{"compound": "trigonal AgAl4", "space_group": "#164", "method": "DFT-PBEsol", "net moment [μB/atom]": 0.00}
{"compound": "tetragonal La2PdThO6", "space_group": "#140", "system": "temperature: 300", "method": "Boltzmann equation in PET-MAD, on a structure that the potential relaxed and DFT didn't", "share of the lattice thermal conductivity that is tunnelling between modes at 300 K by the Boltzmann equation in a learned potential [%]": 6, "share of the heat-carrying phonons' scattering that is by four-phonon collisions at 300 K by the Boltzmann equation in a learned potential [%]": 8, "free path beyond which half of the heat is carried at 300 K by the Boltzmann equation in a learned potential [nm]": 26.3}
{"compound": "tetragonal KMgP", "space_group": "#129", "system": "carriers: electrons", "method": "full matrix elements in PBEsol, on HSE06's bands", "electron mobility from full matrix elements [cm²/(V s)]": 210}
{"compound": "orthorhombic Nb2SeSI2", "space_group": "#44", "method": "r2SCAN+rVV10", "energy of formation [eV/atom]": -0.98}
{"compound": "orthorhombic Rb2Te3", "space_group": "#62", "method": "r2SCAN+rVV10", "lowest optical vibration at Γ [cm⁻¹]": 29, "highest vibration at Γ, with the longitudinal shift [cm⁻¹]": 159}
{"compound": "monoclinic Lu(SeO3)F", "space_group": "#11", "method": "DFT-HSE06", "computed band gap [eV]": 5.54}
{"compound": "tetragonal MgPt2ZnSn2", "space_group": "#115", "system": "wavelength: 633, thickness: 10", "method": "DFT-PBEsol", "least plasma energy over polarisations [eV]": 6.58, "reflectance at 633 nm [%]": 81, "plasmonic quality −ε1/ε2 at 633 nm": 2.43, "lightness L*": 82, "redness a*": 12, "yellowness b*": 29}
{"compound": "monoclinic La6Ge3I5", "space_group": "#12", "method": "r2SCAN+rVV10", "highest plasma frequency of any direction [eV]": 2.21, "ratio of the middle to the lowest plasma frequency": 2.6}
{"compound": "LuWN3", "space_group": "Pna21", "method": "r2SCAN+rVV10", "lowest optical vibration at Γ [cm⁻¹]": 67, "highest vibration at Γ, with the longitudinal shift [cm⁻¹]": 967}
{"compound": "orthorhombic K2Li2TiSe4", "space_group": "#72", "method": "DFT-r2SCAN", "energy of formation [eV/atom]": -1.47}
{"compound": "orthorhombic LuScS3", "space_group": "#59", "method": "DFT-r2SCAN", "volume [Å³/atom]": 22.9}
{"compound": "PbSb2O4", "space_group": "C2/m", "method": "r2SCAN+rVV10, averaged at 300 K", "mean hole mass [mₑ]": 1.49}
{"compound": "MgIr2B2", "space_group": "P4/nmm", "method": "DFT-r2SCAN", "net moment [μB/atom]": 0.00}
{"compound": "rhombohedral LiHfSe2", "space_group": "#166", "method": "r2SCAN+rVV10, from the optical spectrum", "plasma energy of the free electrons [eV]": 4.29}
{"compound": "Cs2AgBiCl6 double perovskite", "space_group": "Fm-3m", "method": "DFT-r2SCAN", "net moment [μB/atom]": 0.00}
{"compound": "orthorhombic NbPtGe", "space_group": "#62", "method": "DFT-PBEsol", "energy of formation [eV/atom]": -0.59}
{"compound": "orthorhombic PbInI3", "space_group": "#63", "method": "BEEF-vdW", "density [g/cm³]": 5.21}
{"compound": "CrTe", "space_group": "Fm-3m", "method": "DFT-r2SCAN", "largest atomic moment [μB]": 3.86, "magnetisation [T]": 0.99, "size of the spin polarisation at Fermi level [%]": 100, "lead of parallel spins over the best other order [meV per magnetic atom]": 47, "expt.": "CrTe (NiAs type, P63/mmc): ordered moment 2.45 μB (for Cr); CrTe (rock salt, Fm-3m): saturation magnetisation 0.0151 T (along [111], 300 K, approximate, 50 nm film on MgO(111), SQUID magnetometry)"}
{"compound": "Rb2PtSe2", "space_group": "Immm", "system": "carriers: holes", "method": "a thermal average over PBEsol's bands (fitted to HSE06's, with spin-orbit coupling)", "holes' conductivity mass on HSE06's bands [mₑ]": 1.443}
{"compound": "hexagonal LaNi4Ga", "space_group": "#187", "method": "DFT-r2SCAN", "phonon-limited resistivity at 300 K along the best direction [μΩ cm]": 15.71}
{"compound": "tetragonal ScPd3H2", "space_group": "#139", "method": "DFT-r2SCAN", "volume [Å³/atom]": 11.4}
{"compound": "Ti2PbC MAX phase", "method": "DFT-r2SCAN", "volume [Å³/atom]": 15.6}
{"compound": "trigonal Tl3(BH4)Br2", "space_group": "#156", "method": "DFT-r2SCAN", "density [g/cm³]": 5.76, "energy above competing phases [meV/atom]": 6, "cohesive energy [eV/atom]": 2.88}
{"compound": "tetragonal Pd5HgP", "space_group": "#123", "method": "DFT-PBEsol", "net moment [μB/atom]": 0.00}